First-principles data

the L12 Al3Sc(111) / one sheet of graphene / L12 Al3Sc(111) junction (listed from the bottom up, matched at 3:16:3 surface cells, strained by up to 0.9%, each crystal's close-packed rows turned from the last one's by 30° then 30°, the two leads aligned, taking the sheet's zigzag rows) was studied in r2SCAN+rVV10 (remark: an idealized interface), where its net Bader charge per area of the lower Al3Sc equals 0.3 e/nm², its net Bader charge per area of the graphene equals -0.6 e/nm² and its net Bader charge per area of the upper Al3Sc equals 0.3 e/nm².